{"compound": "BaHgGeSe4", "space_group": "Ama2", "method": "r2SCAN+rVV10", "hole effective mass along [010] [m_e]": 0.40, "effective mass of holes in the c direction [m_e]": 1.1, "hole effective mass along the a axis [m_e]": 2.9}
{"compound": "intermetallic Sc2PtAuGa4", "space_group": "Amm2, orthorhombic", "method": "r2SCAN", "C11 [GPa]": 161, "C12 [GPa]": 107, "C13 [GPa]": 73.9, "C22 [GPa]": 212, "C23 [GPa]": 73.8, "C33 [GPa]": 232}
{"compound": "NbFeNiO4F2", "space_group": "Pm, monoclinic", "method": "r2SCAN+U", "bulk modulus [GPa]": 164}
{"compound": "MnTeS", "space_group": "P2/m, monoclinic", "method": "r2SCAN+rVV10", "Fermi-level DOS projected onto Mn 3d orbitals (per eV per Mn atom)": 0.25, "Fermi-level DOS projected onto Te 5s orbitals (per eV per Te atom)": 0.012, "Fermi-level DOS projected onto Te 5p orbitals (per eV per Te atom)": 0.42, "Fermi-level DOS projected onto S 3p orbitals (per eV per S atom)": 0.18}
{"compound": "hafnium nickel phosphide (Hf3Ni6P5)", "space_group": "Pmmn, orthorhombic", "method": "r2SCAN", "Fermi-level DOS projected onto Hf 5d orbitals (per eV per Hf atom)": 0.51, "Fermi-level DOS projected onto Ni 3d orbitals (per eV per Ni atom)": 0.42, "Fermi-level DOS projected onto P 3p orbitals (per eV per P atom)": 0.20}
{"compound": "intermetallic Cr2NiRh6", "space_group": "Fmmm, orthorhombic", "method": "r2SCAN", "number of electrons in occupied 3d states per Cr atom": 4.9, "DOS-weighted average of E − EF over occupied Cr 3d states [eV]": -2.42, "number of electrons in occupied 3d states per Ni atom": 8.7, "DOS-weighted average of E − EF over occupied Ni 3d states [eV]": -2.21, "number of electrons in occupied 4d states per Rh atom": 8.2, "DOS-weighted average of E − EF over occupied Rh 4d states [eV]": -3.01}
{"compound": "intermetallic MgPd6Pt", "space_group": "P4/mmm, tetragonal", "method": "r2SCAN", "plasma frequency ωp [eV]": 4.63, "rms electron group velocity at EF [×10⁵ m/s]": 3.00, "resistivity–mean free path product (ρλ) [×10⁻¹⁶ Ω m²]": 8.78, "minimum plasma energy ħω_p [eV]": 4.60, "largest principal plasma frequency [eV]": 4.65, "ρλ product along the best axis [×10⁻¹⁶ Ω m²]": 8.49}
{"compound": "Li6FeVC2O14P2", "space_group": "Pm, monoclinic", "method": "r2SCAN+U", "m*_DOS (electrons) [m_e]": 24, "NC (300 K) [per cm³]": 3e+21, "energy of the next same-spin conduction band above the lowest conduction band [eV]": 0.24, "density of states effective mass of holes [m_e]": 27, "effective valence band density of states (300 K) [per cm³]": 3.6e+21, "energy offset ΔE to the next same-spin valence band [eV]": 0.07}
{"compound": "CuFeCrO4", "space_group": "P4122", "method": "r2SCAN+U shifted to the HSE06 gap", "RI at 589 nm (polarization ⊥ c)": 2.24, "real part of the refractive index for E ∥ c at 589 nm": 2.12}
{"compound": "K4P21I", "space_group": "Cmcm", "method": "r2SCAN+rVV10", "calculated band-gap energy [eV]": 1.27}
{"compound": "vanadium manganese silicide (V2Mn3Si)", "space_group": "Cmmm, orthorhombic", "method": "r2SCAN", "atomic volume [A^3/atom]": 13.3}
{"compound": "strontium niobium fluoride (SrNbF7)", "space_group": "P2_1/m, monoclinic", "method": "r2SCAN shifted to the HSE06 gap", "refractive index n (λ → ∞)": 1.59, "optical dielectric constant": 2.54, "refractive index n (λ = 589 nm)": 1.61, "birefringence Δn at long wavelengths": 0.014, "optical anisotropy Δn (589 nm)": 0.014, "Abbe number": 64}
{"compound": "silver palladium platinum sulfide (Ag2PdPt3S8)", "space_group": "P2/m, monoclinic", "method": "r2SCAN", "electron band mass [m_e]": 0.41}
{"compound": "intermetallic Sr3Pt4In2", "space_group": "C2/m, monoclinic", "method": "r2SCAN", "width of the hyperbolic frequency range [eV]": 0.00, "absorptive part ε2 of the interband dielectric function averaged from 800 to 2500 nm": 34}
{"compound": "calcium nickel palladium germanide (Ca2Ni3PdGe4)", "space_group": "P-4m2, tetragonal", "method": "r2SCAN", "plasma frequency ωp [eV]": 4.91, "rms electron group velocity at EF [×10⁵ m/s]": 5.63, "resistivity–mean free path product (ρλ) [×10⁻¹⁶ Ω m²]": 11.7, "minimum plasma energy ħω_p [eV]": 3.60, "largest principal plasma frequency [eV]": 5.45, "ρλ product along the best axis [×10⁻¹⁶ Ω m²]": 9.15}
{"compound": "LaMgPt2Al2", "space_group": "P-3m1", "method": "r2SCAN", "calculated band gap including spin-orbit coupling [eV]": 0.00}
{"compound": "yttrium platinum gold silicide (Y2Pt4AuSi3)", "space_group": "P-4m2, tetragonal", "method": "r2SCAN", "interband part of Im ε(ω) at a photon energy of 0.5 eV": 69, "interband part of Im ε(ω) at a photon energy of 0.75 eV": 38, "interband part of Im ε(ω) at a photon energy of 1 eV": 26, "interband part of Im ε(ω) at a photon energy of 1.25 eV": 22, "interband part of Im ε(ω) at a photon energy of 1.5 eV": 19, "interband part of Im ε(ω) at a photon energy of 2 eV": 9.4}
{"compound": "ZrHg3Se2Cl6", "space_group": "P2_1/c, monoclinic", "observed": "ZrHg3Se2Cl6 (phase not stated): density 5.42 g/cm³ (calculated from lattice parameters, X-ray density)", "method": "r2SCAN+rVV10", "modulus of rigidity (G) [GPa]": 10.2, "Young's modulus [GPa]": 26.9, "Poisson's ratio σ": 0.32, "calculated density [g/cm³]": 5.47, "inverse volume compressibility [GPa]": 23.7, "elastic anisotropy (universal index)": 1.9}
{"compound": "cesium rubidium potassium iodide (CsRb3K2I6)", "space_group": "C2/m, monoclinic", "method": "HSE06", "calculated minimum direct band gap [eV]": 4.92, "calculated band gap including spin-orbit coupling [eV]": 4.58, "calculated direct gap Eg,dir with spin-orbit coupling included [eV]": 4.58}
{"compound": "intermetallic TiPd4Zn2Ga", "space_group": "P4/mmm, tetragonal", "method": "r2SCAN", "CIE 1976 lightness": 79, "CIE a*": -3, "CIE b*": 5, "chroma (C*ab)": 6}
{"compound": "potassium sodium thallium chloride (KNaTl2Cl4)", "space_group": "P2/m, monoclinic", "method": "r2SCAN + spin-orbit coupling", "spin-orbit-induced spin splitting in the valence band [meV]": 0.00, "VB spin-splitting coefficient α [eV Å]": 0.00, "conduction-band spin splitting [meV]": 0.00, "SOC-induced spin-splitting parameter α (conduction band) [eV Å]": 0.00}
{"compound": "hafnium zirconium titanium silicide (HfZr4TiSi4)", "space_group": "P4/m, tetragonal", "method": "r2SCAN", "nearest-neighbour spacing d(Si–Si) [Å]": 2.45, "nearest-neighbour Zr–Si distance [Å]": 2.73, "nearest-neighbour Ti–Si distance [Å]": 2.75, "nearest-neighbour Hf–Si distance [Å]": 2.77}
{"compound": "Ca3Si2N2", "space_group": "P2_1/m, monoclinic", "method": "r2SCAN", "CIE 1976 lightness": 61, "CIE a*": -2, "CIE b*": -1, "chroma (C*ab)": 2}
{"compound": "MnAu6Zn8", "space_group": "R-3", "method": "r2SCAN", "Fermi-level DOS projected onto Mn 3d orbitals (per eV per Mn atom)": 0.32, "Fermi-level DOS projected onto Au 5d orbitals (per eV per Au atom)": 0.050, "Fermi-level DOS projected onto Zn 3d orbitals (per eV per Zn atom)": 0.006}